Calculated properties

MgNi2P2 (space group I4/mmm, #139), (100) slab, film thickness 7.6 Å
functional: HSE06
density of states within about 0.2 eV of the Fermi level: 0.321 states/eV per atom

TiV3 (space group P4/nmm, #129), (100) slab, film thickness 6.0 Å
functional: LDA
density of states within about 0.2 eV of the Fermi level: 1.719 states/eV per atom